First-principles data

crystal  symmetry  system  theory  remark  result
amorphous 4:1:1 indium-gallium-zinc oxide  -  O atom (bonded to 3 In and 1 Ga; 3.12 Å from the defect) at an O vacancy (charge +2; the missing O was bonded to 3 In; nearest metals In at 2.3 Å, In at 2.5 Å, In at 2.8 Å, In at 3.0 Å and In at 3.1 Å)  HSE06 on r2SCAN geometries  such values missed their lab check; a learned potential made the glass  ¹⁷O C_Q -2.25 MHz
a (001) superlattice of rock-salt MgO and ZnO  -  2 and 2 cation planes in turn, stress-free, space group P4/nmm  GGA-PBEsol  not checked against measurements  lowest Γ-point optical phonon frequency (16-atom cell, no LO-TO splitting) 120 cm^-1; highest zone-centre optical phonon frequency in the 16-atom cell without LO-TO splitting 566 cm^-1
argutite (GeO₂)  -  F_O–Al_Ge center, net charge 0 e  r2SCAN meta-GGA  -  average net Bader charge of 4 oxygen atoms at a distance of 2.9 Å from the defect centre -1.29 e; average net Bader charge of 2 oxygen atoms at a distance of 3.5 Å from the defect centre -1.28 e; QTAIM charge of a single Ge atom 3.6 Å away from the defect centre 2.58 e; QTAIM charge of a single O atom 4.6 Å away from the defect centre -1.31 e
third transition state in the aqueous oxidation of the Ge-Si bond of Ge(SiH3)2(OH)-SiH3 (a cluster model of SiGe) by H2O2 with HCl  -  3 further explicit waters, etchant at 1 mol/L, its parts already together, multistep oxidation; at this point: Ge-O forms, O-O breaks and 2 H transfers  ωB97M-V/SMD//B3LYP-D4  -  WBI(Ge–Si_leaving) 0.21; charge of the central Ge in Knizia's intrinsic atomic orbital scheme 0.06 e; IAO atomic charge on the departing Si atom 0.91 e; WBI of the forming Ge–O bond 0.14
AlN(0001) with 3/4 ML of F (1 ML = one per top-layer Al atom)  -  surface Al atom (bonded to 3 N, and to F of the adsorbate; 4.4 Å below the adsorbate-free surface's top heavy atom) beside reacted CF2 (split into C (on Al and N) and 2 × F (on Al)), coverage 1.00 × 10¹⁴ cm⁻²  r2SCAN ΔSCF on r2SCAN+rVV10 geometries  its lab check passed, but had no case like this; the slab has an unscreened polarization field; the slab's own field lowers the top's lines by roughly 0.55 eV against the substrate's; its calibration, in a metal, may not carry over; other products may be lower  binding energy E_b of the aluminum 2p3/2 level with respect to the vacuum level of the surface without adsorbates (calibrated to one measured line) 80.76 eV
Ge dangling bond (backed by two Si and one Ge) with P in place of the Ge near the interface of SiO2 on relaxed Si0.5Ge0.5(001)  -  0.9 angstroms inside the Si₀.₅Ge₀.₅ from interface 1  HISS  one site in one model; shallow levels aren't counted  stable charge state across the Si₀.₅Ge₀.₅ band gap 0.00 e
gas-phase protolysis InCp + CH3C(O)OH → In(CH3C(O)O) + CpH  -  -  transition-state theory with Eckart tunneling on ωB97M-V//ωB97X-D3(BJ)  this method missed its lab check on rates  log10 P_rxn (per collision, T = 100 °C, high-pressure limit) -11.7; log10 P_rxn (per collision, T = 200 °C, high-pressure limit) -10.3; log10 P_rxn (per collision, T = 300 °C, high-pressure limit) -9.4; log10 P_rxn (per collision, T = 400 °C, high-pressure limit) -8.8
monoclinic ZrO₂  No. 14  C_O, O site in a shell of 4 Zr, mean radius 2.21 Å, charge states 0 and -1 with net moments of 0 μB and 1 μB respectively, the 0 state being metastable  r2SCAN meta-GGA  one charge is never the lowest (negative U)  mass-weighted displacement ΔQ between charge states 0 and -1 5.80 amu^½ Å; largest atomic displacement between the 0 and -1 charge states 0.88 Å